formula  symmetry  system  method  ΔHf [eV per atom]
hafnium osmium boride (Hf₂OsB₂)  P4/mbm, no. 127  treated as non-magnetic  DFT (PBE)  -0.80